DFT results

Q: What does r2SCAN give for CaY<sub>2</sub>In (P4/mmm)?
A: The ratio of absorption cross-section to particle volume for a small sphere suspended in water at wavelengths of 400 to 700 nm is 26 μm²/μm³ and the ratio of absorption cross-section to particle volume for a small sphere suspended in water at wavelengths of 700 to 1350 nm is 5.3 μm²/μm³.

Q: What does r2SCAN give for MgZn2-type ZrRe<sub>2</sub>?
A: The ratio of absorption cross-section to particle volume for a small sphere suspended in water at wavelengths of 400 to 700 nm is 11 μm²/μm³ and the ratio of absorption cross-section to particle volume for a small sphere suspended in water at wavelengths of 700 to 1350 nm is 3.0 μm²/μm³.

Task: estimate the r2SCAN result for SrInAl (Ima2).
Answer: ratio of absorption cross-section to particle volume for a small sphere suspended in water at wavelengths of 400 to 700 nm 11 μm²/μm³ and ratio of absorption cross-section to particle volume for a small sphere suspended in water at wavelengths of 700 to 1350 nm 3.9 μm²/μm³

Task: estimate the r2SCAN result for V<sub>4</sub>MnGa (P4/mmm).
Answer: ratio of absorption cross-section to particle volume for a small sphere suspended in water at wavelengths of 400 to 700 nm 9.4 μm²/μm³ and ratio of absorption cross-section to particle volume for a small sphere suspended in water at wavelengths of 700 to 1350 nm 3.7 μm²/μm³

Task: estimate the r2SCAN+rVV10 result for Sr<sub>2</sub>IrN (P4/mmm).
Answer: ratio of absorption cross-section to particle volume for a small sphere suspended in water at wavelengths of 400 to 700 nm 30 μm²/μm³ and ratio of absorption cross-section to particle volume for a small sphere suspended in water at wavelengths of 700 to 1350 nm 9.7 μm²/μm³

Task: estimate the r2SCAN result for LaCo<sub>2</sub>Al<sub>5</sub> (Immm).
Answer: ratio of absorption cross-section to particle volume for a small sphere suspended in water at wavelengths of 400 to 700 nm 15 μm²/μm³ and ratio of absorption cross-section to particle volume for a small sphere suspended in water at wavelengths of 700 to 1350 nm 7.0 μm²/μm³

Task: estimate the r2SCAN result for AgSn (P6<sub>3</sub>/mmc).
Answer: ratio of absorption cross-section to particle volume for a small sphere suspended in water at wavelengths of 400 to 700 nm 9.5 μm²/μm³ and ratio of absorption cross-section to particle volume for a small sphere suspended in water at wavelengths of 700 to 1350 nm 1.9 μm²/μm³

Q: What does r2SCAN+rVV10 give for Ba<sub>2</sub>In<sub>2</sub>Bi<sub>5</sub> (P4/mmm)?
A: The ratio of absorption cross-section to particle volume for a small sphere suspended in water at wavelengths of 400 to 700 nm is 17 μm²/μm³ and the ratio of absorption cross-section to particle volume for a small sphere suspended in water at wavelengths of 700 to 1350 nm is 3.9 μm²/μm³.

Q: What does r2SCAN give for Ta2NbRh (P42/mmc)?
A: The ratio of absorption cross-section to particle volume for a small sphere suspended in water at wavelengths of 400 to 700 nm is 9.3 μm²/μm³ and the ratio of absorption cross-section to particle volume for a small sphere suspended in water at wavelengths of 700 to 1350 nm is 2.8 μm²/μm³.

Q: What does r2SCAN give for La<sub>2</sub>Pd<sub>3</sub>ZnSb<sub>4</sub> (P-4m2)?
A: The ratio of absorption cross-section to particle volume for a small sphere suspended in water at wavelengths of 400 to 700 nm is 15 μm²/μm³ and the ratio of absorption cross-section to particle volume for a small sphere suspended in water at wavelengths of 700 to 1350 nm is 6.1 μm²/μm³.

Q: What does r2SCAN give for SrPt<sub>2</sub>Zn<sub>2</sub> (P4/nmm)?
A: The ratio of absorption cross-section to particle volume for a small sphere suspended in water at wavelengths of 400 to 700 nm is 20 μm²/μm³ and the ratio of absorption cross-section to particle volume for a small sphere suspended in water at wavelengths of 700 to 1350 nm is 4.6 μm²/μm³.

Task: estimate the r2SCAN result for Ni<sub>2</sub>RhSe<sub>4</sub> (P-1).
Answer: ratio of absorption cross-section to particle volume for a small sphere suspended in water at wavelengths of 400 to 700 nm 18 μm²/μm³ and ratio of absorption cross-section to particle volume for a small sphere suspended in water at wavelengths of 700 to 1350 nm 5.6 μm²/μm³

Task: estimate the r2SCAN result for Ca<sub>2</sub>Pt<sub>4</sub>ZnSb<sub>3</sub> (P-4m2).
Answer: ratio of absorption cross-section to particle volume for a small sphere suspended in water at wavelengths of 400 to 700 nm 23 μm²/μm³ and ratio of absorption cross-section to particle volume for a small sphere suspended in water at wavelengths of 700 to 1350 nm 7.9 μm²/μm³

Q: What does r2SCAN give for Sc<sub>4</sub>InSiN<sub>2</sub> (P-6m2)?
A: The ratio of absorption cross-section to particle volume for a small sphere suspended in water at wavelengths of 400 to 700 nm is 21 μm²/μm³ and the ratio of absorption cross-section to particle volume for a small sphere suspended in water at wavelengths of 700 to 1350 nm is 4.9 μm²/μm³.

Q: What does r2SCAN give for Y<sub>2</sub>Pt<sub>4</sub>InGa<sub>3</sub> (P-4m2)?
A: The ratio of absorption cross-section to particle volume for a small sphere suspended in water at wavelengths of 400 to 700 nm is 23 μm²/μm³ and the ratio of absorption cross-section to particle volume for a small sphere suspended in water at wavelengths of 700 to 1350 nm is 5.1 μm²/μm³.

Task: estimate the r2SCAN+rVV10 result for La5AuTe4 (I4/m).
Answer: ratio of absorption cross-section to particle volume for a small sphere suspended in water at wavelengths of 400 to 700 nm 18 μm²/μm³ and ratio of absorption cross-section to particle volume for a small sphere suspended in water at wavelengths of 700 to 1350 nm 14 μm²/μm³

Q: What does r2SCAN give for TiAuB (Cmcm)?
A: The ratio of absorption cross-section to particle volume for a small sphere suspended in water at wavelengths of 400 to 700 nm is 14 μm²/μm³ and the ratio of absorption cross-section to particle volume for a small sphere suspended in water at wavelengths of 700 to 1350 nm is 5.6 μm²/μm³.

Task: estimate the r2SCAN result for CaRu<sub>2</sub>Al<sub>9</sub> (P6/mmm).
Answer: ratio of absorption cross-section to particle volume for a small sphere suspended in water at wavelengths of 400 to 700 nm 8.4 μm²/μm³ and ratio of absorption cross-section to particle volume for a small sphere suspended in water at wavelengths of 700 to 1350 nm 3.4 μm²/μm³

Q: What does r2SCAN+U give for Bi2CeO4Te (P4/mmm, No. 123)?
A: The ratio of absorption cross-section to particle volume for a small sphere suspended in water at wavelengths of 400 to 700 nm is 5.9 μm²/μm³ and the ratio of absorption cross-section to particle volume for a small sphere suspended in water at wavelengths of 700 to 1350 nm is 2.4 μm²/μm³.

Q: What does r2SCAN give for Ac<sub>2</sub>Sc<sub>2</sub>Ge<sub>2</sub>C (I4/mmm)?
A: The ratio of absorption cross-section to particle volume for a small sphere suspended in water at wavelengths of 400 to 700 nm is 17 μm²/μm³ and the ratio of absorption cross-section to particle volume for a small sphere suspended in water at wavelengths of 700 to 1350 nm is 4.4 μm²/μm³.

Q: What does r2SCAN give for Ru2TiSi (P4/mmm)?
A: The ratio of absorption cross-section to particle volume for a small sphere suspended in water at wavelengths of 400 to 700 nm is 6.2 μm²/μm³ and the ratio of absorption cross-section to particle volume for a small sphere suspended in water at wavelengths of 700 to 1350 nm is 1.9 μm²/μm³.

Task: estimate the r2SCAN result for Sc<sub>6</sub>AsSe<sub>3</sub>S<sub>2</sub> (C2/m).
Answer: ratio of absorption cross-section to particle volume for a small sphere suspended in water at wavelengths of 400 to 700 nm 26 μm²/μm³ and ratio of absorption cross-section to particle volume for a small sphere suspended in water at wavelengths of 700 to 1350 nm 12 μm²/μm³

Task: estimate the r2SCAN result for La<sub>4</sub>AuZn<sub>3</sub> (P4/mmm).
Answer: ratio of absorption cross-section to particle volume for a small sphere suspended in water at wavelengths of 400 to 700 nm 22 μm²/μm³ and ratio of absorption cross-section to particle volume for a small sphere suspended in water at wavelengths of 700 to 1350 nm 5.2 μm²/μm³

Task: estimate the r2SCAN result for SrPtAl (Pnma).
Answer: ratio of absorption cross-section to particle volume for a small sphere suspended in water at wavelengths of 400 to 700 nm 23 μm²/μm³ and ratio of absorption cross-section to particle volume for a small sphere suspended in water at wavelengths of 700 to 1350 nm 6.0 μm²/μm³

Q: What does r2SCAN+rVV10 give for La<sub>4</sub>AsSe<sub>3</sub> (Cmmm)?
A: The ratio of absorption cross-section to particle volume for a small sphere suspended in water at wavelengths of 400 to 700 nm is 14 μm²/μm³ and the ratio of absorption cross-section to particle volume for a small sphere suspended in water at wavelengths of 700 to 1350 nm is 29 μm²/μm³.

Task: estimate the r2SCAN result for Fe<sub>9</sub>Co<sub>7</sub> (Pm-3m).
Answer: ratio of absorption cross-section to particle volume for a small sphere suspended in water at wavelengths of 400 to 700 nm 13 μm²/μm³ and ratio of absorption cross-section to particle volume for a small sphere suspended in water at wavelengths of 700 to 1350 nm 5.9 μm²/μm³

Task: estimate the r2SCAN result for Hf<sub>4</sub>AuC<sub>2</sub> (Cmcm).
Answer: ratio of absorption cross-section to particle volume for a small sphere suspended in water at wavelengths of 400 to 700 nm 19 μm²/μm³ and ratio of absorption cross-section to particle volume for a small sphere suspended in water at wavelengths of 700 to 1350 nm 6.2 μm²/μm³

Task: estimate the r2SCAN result for Ca2YZn4Si4 (Immm).
Answer: ratio of absorption cross-section to particle volume for a small sphere suspended in water at wavelengths of 400 to 700 nm 11 μm²/μm³ and ratio of absorption cross-section to particle volume for a small sphere suspended in water at wavelengths of 700 to 1350 nm 7.6 μm²/μm³

Task: estimate the r2SCAN result for Hf<sub>3</sub>Co<sub>4</sub>Zn (R-3m).
Answer: ratio of absorption cross-section to particle volume for a small sphere suspended in water at wavelengths of 400 to 700 nm 11 μm²/μm³ and ratio of absorption cross-section to particle volume for a small sphere suspended in water at wavelengths of 700 to 1350 nm 6.2 μm²/μm³

Q: What does r2SCAN give for Fe<sub>2</sub>CoAl (Immm)?
A: The ratio of absorption cross-section to particle volume for a small sphere suspended in water at wavelengths of 400 to 700 nm is 17 μm²/μm³ and the ratio of absorption cross-section to particle volume for a small sphere suspended in water at wavelengths of 700 to 1350 nm is 6.8 μm²/μm³.

Task: estimate the r2SCAN result for Mg2Pt3Ga (R-3m).
Answer: ratio of absorption cross-section to particle volume for a small sphere suspended in water at wavelengths of 400 to 700 nm 17 μm²/μm³ and ratio of absorption cross-section to particle volume for a small sphere suspended in water at wavelengths of 700 to 1350 nm 3.4 μm²/μm³

Q: What does r2SCAN give for Sc<sub>2</sub>AgSe (Cmcm)?
A: The ratio of absorption cross-section to particle volume for a small sphere suspended in water at wavelengths of 400 to 700 nm is 27 μm²/μm³ and the ratio of absorption cross-section to particle volume for a small sphere suspended in water at wavelengths of 700 to 1350 nm is 8.6 μm²/μm³.